Computed values

According to PET-OMAD-S (machine-learned potential), NbMoSnC (P-3m1) has a polycrystalline shear modulus in the Voigt-Reuss-Hill approximation of 66.29 GPa, a Hill-averaged Young's modulus of 175.6 GPa, a C11 of 241.6 GPa, a C12 of 117.1 GPa, a C13 of 137.5 GPa and a C33 of 232.2 GPa.